Computed values

Within r²SCAN, Sc2NiAl8 (P4/mmm) is found to have an adhesion work on the Cu(001) surface (r2SCAN meta-GGA) of 2.93 J m-2.
Within r²SCAN, L10 TiGa (partner: Cu(001), face: (0 0 1)) is found to have an adhesion work on the Cu(001) surface (r2SCAN meta-GGA) of 3.59 J m-2 and a r2SCAN wetting ratio with Cu(001) of 1.028.
Ti3O4 (I4/mmm) was studied in r²SCAN, where its adhesion work on the Cu(001) surface (r2SCAN meta-GGA) equals 0.98 J m-2.
Within r²SCAN, CaZn2Al4 (Cmmm) is found to have an adhesion work on the Cu(001) surface (r2SCAN meta-GGA) of 2.24 J m-2, a γ_int with Cu(001) (r2SCAN) of 0.44 J m-2 and a r2SCAN wetting ratio with Cu(001) of 0.641.
Zr3TaC4 (Pm-3m) was studied in r²SCAN, where its adhesion work on the Cu(001) surface (r2SCAN meta-GGA) equals 1.84 J m-2 and its r2SCAN wetting ratio with Cu(001) equals 0.53.
Within r²SCAN, V3GaC (Pnma) (partner: Cu(001)) is found to have an adhesion work on the Cu(001) surface (r2SCAN meta-GGA) of 3.01 J m-2.
Ti5Si3 (P6_3/mcm) was studied in r²SCAN, where its adhesion work on the Cu(001) surface (r2SCAN meta-GGA) equals 3.31 J m-2 and its r2SCAN wetting ratio with Cu(001) equals 0.946.
ZrRhGa (P-62m) was studied in r²SCAN, where its adhesion work on the Cu(001) surface (r2SCAN meta-GGA) equals 3.17 J m-2 and its r2SCAN wetting ratio with Cu(001) equals 0.908.
Zr2Ga3 (Fdd2) was studied in r²SCAN, where its adhesion work on the Cu(001) surface (r2SCAN meta-GGA) equals 2.21 J m-2, its γ_int with Cu(001) (r2SCAN) equals 1.17 J m-2 and its r2SCAN wetting ratio with Cu(001) equals 0.634.